Simulation summary

According to DFT-LDA, an ultrathin sheet of SnGeS2Se2 [No. 6] (1-layer) (remark: doubtful) has an ionization potential of 6.0 eV.
According to revPBE, Al6SbAs5 (10-10) [No. 157] (t_film = 18.3 Å) has an ionization potential of 5.1 eV.
According to HSE06@PBE, β-silicon nitride (0001) (t_film = 5.9 Å) has an ionization potential of 7.0 eV.
According to r2SCAN+SOC, the (001) surface of rock-salt TlBr [Fm-3m] (10.2 Å film) has an ionization potential of 5.7 eV.